First-principles data

first transition state for hydrolysis of the Si-Ge bond of the SiGe cluster model Si(OH)2F-GeH3 in aqueous solution, 3 further explicit waters, in pure water, associative path; at this point: Si-O forms and 2 H transfers | ωB97M-V/SMD//B3LYP-D4 | Wiberg bond index (WBI) for the Si-Ge bond to the departing group 0.83 | charge of the central Si in Knizia's intrinsic atomic orbital scheme 1.62 e | q_IAO(leaving Ge) 0.07 e | WBI of the forming Si–O bond 0.51